Q: What does r²SCAN give for Zr6PtGa in Pm-3?
A: The theoretical E_gap is 0.0 eV.